{"formula": "hexagonal KNbTe₂", "sg": "P-6m2", "xc": "PET-OMat-S (machine-learned potential)", "volume [Å³ per atom]": 28.9}
{"formula": "beta-BMn", "case": "+2% (100) biaxial strain, out-of-plane dimension fixed", "measured": "unstrained BMn (Pnma): band gap 0 eV (a metal, no gap)", "xc": "HSE06", "calculated E_g [eV]": 0.00}
{"formula": "trigonal Al₅AsInSb₅", "sg": "P3m1", "case": "under biaxial strain of +1.5% in the (11-20) plane", "xc": "r2SCAN", "lowest Γ-point phonon frequency excluding acoustic modes (imaginary reported as negative) [cm-1]": 32.46}
{"formula": "CdHgO2", "sg": "P63/mmc", "xc": "MS2", "enthalpy of formation [eV/atom]": -0.76}